Simulation summary

We ran HSEsol on Mo₂IrCo [P4/mmm, tetragonal] and found that its density of states within about 0.4 eV of the Fermi level is 0.465 states/eV per atom.
When Ag_Pd in SrPdSb [P6₃/mmc, hexagonal] (substituted fraction x = 1/12) is calculated with TM, the density of states within about 0.4 eV of the Fermi level is 0.569 states/eV per atom.
We ran DFT (PBEsol) on Au_Sb⁰ (site 3 of 3) in La₂Rh₃AuSb₄ [P4̄m2, tetragonal] (periodic cell with 30 atoms) and found that its density of states within about 0.4 eV of the Fermi level is 0.536 states/eV per atom.
When Ni₃Si₄ [R3̄m, rhombohedral] is calculated with rev-vdW-DF2, the density of states within about 0.4 eV of the Fermi level is 0.312 states/eV per atom.
When TiAl3-type TaPd₃ is calculated with BEEF-vdW, the density of states within about 0.4 eV of the Fermi level is 0.397 states/eV per atom.
When Pb_Al in CsCl-type IrAl (doped with 3.12% lead) is calculated with DFT (r2SCAN), the density of states within about 0.4 eV of the Fermi level is 0.390 states/eV per atom.
We ran r2SCAN+D3(BJ)-ATM on La₃Cu₄P₄ [Immm, orthorhombic] and found that its density of states within about 0.4 eV of the Fermi level is 0.366 states/eV per atom.
We ran DFT (r2SCAN) on TaNb₇C₄ [Cm, monoclinic] (dopants close together) and found that its density of states within about 0.4 eV of the Fermi level is 0.349 states/eV per atom.
We ran DFT (PBEsol) on LaYAgAl [P4mm, tetragonal] and found that its density of states within about 0.4 eV of the Fermi level is 0.735 states/eV per atom.
We ran TM on Ba3LaO4 [P-1] and found that its density of states within about 0.4 eV of the Fermi level is 0.239 states/eV per atom.
We ran DFT (PBEsol) on TaNb₂WP₄ [Pmm2, orthorhombic] and found that its density of states within about 0.4 eV of the Fermi level is 0.325 states/eV per atom.
When a neutral Zn-on-Ti antisite (14-fold site) in Ti4ZnN2 [Cmcm] (42-atom cell) is calculated with SG4, the density of states within about 0.4 eV of the Fermi level is 0.490 states/eV per atom.
We ran DFT (PBEsol) on In_Al⁰ in Ag₆InAl [R3̄, rhombohedral] (periodic cell with 32 atoms) and found that its density of states within about 0.4 eV of the Fermi level is 0.263 states/eV per atom.
When NbAu₂ [P6/mmm, hexagonal] is calculated with hybrid DFT (HSE06), the density of states within about 0.4 eV of the Fermi level is 0.262 states/eV per atom.
We ran DFT (r2SCAN) on V₂AlN [P6₃/mmc, hexagonal] and found that its density of states within about 0.4 eV of the Fermi level is 0.697 states/eV per atom.
When Au₂AgSn [P4/mmm, tetragonal] is calculated with LDA (VWN), the density of states within about 0.4 eV of the Fermi level is 0.302 states/eV per atom.
We ran r2SCAN+rVV10 on Mn_Ge in tetragonal MoGe₂ (substituted fraction x = 1/18) and found that its density of states within about 0.4 eV of the Fermi level is 0.280 states/eV per atom, its spin polarisation near the Fermi level is 26.53 %, its net spin moment of the cell is 3.607 μB and its largest spin moment on one atom is 3.936 μB.
We ran DFT (r2SCAN) on Irᵢ⁰ in Ir₄Cu₃O₁₂ [Im3̄, cubic] (periodic cell with 38 atoms) and found that its density of states within about 0.4 eV of the Fermi level is 0.604 states/eV per atom.
When Sc_Hf (site 2 of 3) in Hf₃TaAl₂C₂ [P3m1, trigonal] (substituted fraction x = 1/12) is calculated with DFT (r2SCAN), the density of states within about 0.4 eV of the Fermi level is 0.328 states/eV per atom.
We ran DFT (PBEsol) on Mg_Ge (site 1 of 2) in Fe2P-type Pt₂Ge (doped with 11.1% magnesium) and found that its density of states within about 0.4 eV of the Fermi level is 0.331 states/eV per atom.
When Zr_La (next to 3 Rh) in La₈Rh₃Co [R3̄m, rhombohedral] (substituted fraction x = 1/16) is calculated with r2SCAN-L, the density of states within about 0.4 eV of the Fermi level is 1.039 states/eV per atom.
When Pd_Cu (next to 4 Ag and 8 Al) in AgCu₃Al₁₂ [Fmmm, orthorhombic] (substituted fraction x = 1/6) is calculated with TM, the density of states within about 0.4 eV of the Fermi level is 0.302 states/eV per atom.
When Mn₂Fe₅Ni₇ [P4/mmm, tetragonal] is calculated with SOGGA11, the density of states within about 0.4 eV of the Fermi level is 1.203 states/eV per atom, the spin polarisation near the Fermi level is -2.00 % and the largest spin moment on one atom is 2.406 μB.
When Va_Pd⁰ (site 1 of 5) in CrPd₁₂Bi₃ [P4/mmm, tetragonal] (periodic cell with 32 atoms) is calculated with DFT (PBEsol), the density of states within about 0.4 eV of the Fermi level is 0.665 states/eV per atom, the spin polarisation near the Fermi level is 30.17 %, the net spin moment of the cell is 7.399 μB and the largest spin moment on one atom is 3.084 μB.